Calculated properties

formula; symmetry; functional; formation energy [eV per atom]
Ga1 Ru3; Fm-3m; PET-OMat-S (machine-learned potential); 0.1